{"compound": "Cu", "space_group": "Fm-3m", "system": "solute Pt on the (100) surface, unreconstructed, with the step along [011], on the vicinal (9 -1 1) surface with terraces 11.4 Å wide, one Pt per 7.6 Å of step", "method": "DFT (PBEsol)", "remark": "the same calculation in r2SCAN+rVV10 missed its lab check", "step binding energy (most stable step site vs. most stable terrace site, positive if the step is favored) [eV]": 0.26, "step energy change Δβ per unit length (Pt moved from terrace to step) [meV/Å]": -34, "log10 enrichment factor of the preferred step site over the preferred terrace site from dilute-limit Boltzmann statistics at 25 °C": 4.4, "log10 enrichment factor of the preferred step site over the preferred terrace site from dilute-limit Boltzmann statistics at 200 °C": 2.8, "log10 enrichment factor of the preferred step site over the preferred terrace site from dilute-limit Boltzmann statistics at 400 °C": 2.0}